DFT results

fluorite-type PtIn2, Ge-for-In substitution, sublattice concentration 1/16; DFT-r2SCAN; energy of substitution 0.6 eV
La3Co3Sb [P63/m], Ge substituting for Sb, 1 in 4; DFT-HSE06 (remark: doubtful: the cells may be in different spin or electronic states, so their differences needn't come from the stated change); energy of substitution 0.9 eV
perovskite lanthanum yttrium oxide, Pb-for-Y substitution, sublattice concentration 1/8; DFT (LDA) (remark: doubtful: it includes the strain energy of another functional's geometry); energy of substitution 7.6 eV
chalcopyrite CuBS2, Pb-for-Cu substitution, sublattice concentration 1/8; DFT-PBEsol; energy of substitution 4.4 eV
L12 TiPt3, La-for-Ti substitution, sublattice concentration 1/8; r²SCAN+SOC (remark: doubtful); energy of substitution 0.7 eV
tetragonal barium molybdate, Pb-for-Mo substitution, sublattice concentration 1/4; TM (remark: doubtful: it includes the strain energy of another functional's geometry); energy of substitution 9.3 eV
In2NP [#156], As-for-N substitution (site 1 of 3), sublattice concentration 1/9; DFT-r2SCAN; energy of substitution -1.0 eV
CsSiP2O7F [#4], Sn-for-P substitution (site 2 of 2), sublattice concentration 1/8; DFT (LDA) (remark: doubtful: it includes the strain energy of another functional's geometry); energy of substitution 6.7 eV
ordered SnSe1.5Te0.5 [#6], Sb-for-Sn substitution (next to 5 Se and 1 Te), sublattice concentration 1/8; r²SCAN+rVV10; energy of substitution 0.7 eV
Al3PAs2 [#6], Te-for-P substitution (site 1 of 2), sublattice concentration 1/8; MACE-MPA-0+D3(BJ) (machine-learned potential); energy of substitution 0.5 eV
Ga2SbBi [P-4m2], Ge substituting for Bi, 1 in 8; DFT-HSE06 (remark: doubtful: it includes the strain energy of another functional's geometry); energy of substitution 0.3 eV
HfPdIn [#157], Pb-for-In substitution, sublattice concentration 1/9; rev-vdW-DF2 (remark: doubtful: it includes the strain energy of another functional's geometry); energy of substitution 1.0 eV
AgIn3P2Se2 [#115], Cd-for-In substitution (next to 4 P), sublattice concentration 1/12; DFT-r2SCAN; energy of substitution 0.9 eV
Al6BAs7 [#160], Ga-for-B substitution, sublattice concentration 1/4; DFT-PBEsol; energy of substitution -2.3 eV
L21 TaCo2Al, La-for-Ta substitution, sublattice concentration 1/8; DFT-PBEsol; energy of substitution 2.1 eV
H2MoO3Cl2 [Pmn21], W substituting for Mo, 1 in 4; r²SCAN+rVV10 (remark: doubtful: it includes the strain energy of another functional's geometry); energy of substitution -0.4 eV
AgCuAl6 [#225], Pt-for-Cu substitution, sublattice concentration 1/4; N12 (remark: doubtful: it includes the strain energy of another functional's geometry); energy of substitution -1.6 eV
Mg2CrMn3S8 [R-3m], As substituting for S (next to 1 Mg and 3 Mn), 1 in 16; r²SCAN+rVV10; energy of substitution 1.6 eV
Pd5Au2Cu [I4/mmm], Pt substituting for Pd (next to 4 Au and 8 Pd), 1 in 20; TM (remark: doubtful: it includes the strain energy of another functional's geometry); energy of substitution 0.0 eV
ordered In0.75Ga0.25Te0.25Se0.75 [#8], Bi-for-Te substitution (next to 3 In), sublattice concentration 1/6; PET-OMat-S+D3(BJ) (machine-learned potential); energy of substitution 1.3 eV
ordered Sc1.5In0.5N [#194], As-for-N substitution, sublattice concentration 1/12; DFT-HSE06; energy of substitution 3.1 eV
Co3Si [#194], As-for-Si substitution, sublattice concentration 1/6; DFT-HSE06 (remark: doubtful: it includes the strain energy of another functional's geometry); energy of substitution 1.2 eV
TiTaPtAl3 [#38], Ni-for-Pt substitution, sublattice concentration 1/6; DFT-HSE06; energy of substitution 1.4 eV
calcium orthostannate [#55], Sr-for-Ca substitution, sublattice concentration 1/8; DFT-PBEsol; energy of substitution 0.5 eV